First-principles data

Compound, Case, Theory, Remark, Energy barrier measured from the isolated adsorbed reactants [eV]
"hydrogen abstraction from HCOOH* by acac*, yielding HCOO* and Hacac*, on Mo(111)", "Hacac: acetylacetone (enol), acac: acetylacetonate", rev-vdW-DF2, this method missed its lab check, 0.77
reaction Rh(acac)3* + O* → Rh(acac)2* + CH3C(O)2CHC(CH3)O* on Rh(111) precovered with 5.1 O per nm², "1.57 nm² cell, acac: acetylacetonate", optB88-vdW//rev-vdW-DF2, "the same calculation in rev-vdW-DF2 missed its lab check on clean surfaces' barriers; the barrier may be too low, as DFT didn't follow the whole path; DFT didn't follow the whole path", 1.64
the reaction Ru(dmpd)* + O* → Ru* + CH3C(CH2)CHC(CH3)CH2O* on Ru(10-11), "dmpd: 2,4-dimethylpentadienyl", r2SCAN+rVV10//rev-vdW-DF2, "the same calculation in rev-vdW-DF2 missed its lab check; the saddle is only one stage's, and another may be higher; a much lower path may exist; DFT didn't follow the whole path", 3.43
surface step Ir(CH₂CHCHCH₂)* + O* → Ir* + CH₂CHCH(CH₂)O* on the Ir(111) surface, -, optB88-vdW//rev-vdW-DF2, "the same calculation in rev-vdW-DF2 missed its lab check; the saddle is only one stage's, and another may be higher; a much lower path may exist; DFT didn't follow the whole path", 1.86